Calculated properties

cubic AsGa (F4̄3m), substitutional Mg on the Ga site at the Ga-core 90° Shockley partial, Burgers vector 1/6⟨112⟩, line along ⟨110⟩, glide plane (111), core structure: glide set, with the double-period reconstruction, one defect per 16.0 Å of line by HSE06 on r²SCAN geometries (remark: not checked against measurements; includes the potential of a charged line, which depends on the cell) → Fermi level above the bulk VBM at which the defect at the core changes between charge states +1 and -1 0.74 eV
hexagonal CSi (P6₃mc), In dopant on the Si sublattice at the C core of the 90° Shockley partial on the basal plane, 4H polytype, Burgers vector 1/3⟨1-100⟩, line along ⟨11-20⟩, glide plane (0001), core structure: glide set, with the double-period reconstruction, one defect per 12.3 Å of line by DFT-r2SCAN (remark: not checked against measurements) → bulk defect level (0/-1) above E_v 0.22 eV
hexagonal GaN (P6₃mc), Cr substituting for Ga at a mixed (a+c) threading dislocation, b = 1/3⟨11-23⟩, line direction [0001], slip plane (11̄00), lowest-energy core found, one defect every 10.4 Å along the line by HSE06 on r²SCAN geometries (remark: not checked against measurements) → bulk defect level (0/-1) above E_v 3.01 eV
cubic Si (Fd3̄m), Mg on an interstitial site at the Shockley partial with a 30° angle between Burgers vector and dislocation line, Burgers vector 1/6⟨112⟩, line along ⟨110⟩, glide plane (111), core structure: glide set, with its core atoms paired along the line, one defect per 15.4 Å of line by DFT-r2SCAN (remark: not checked against measurements) → Fermi level above the bulk VBM at which the defect at the core changes between charge states +2 and +1 0.29 eV, Fermi level above the bulk VBM at which the defect at the core changes between charge states +1 and 0 0.63 eV, bulk defect level (+2/+1) above E_v 0.58 eV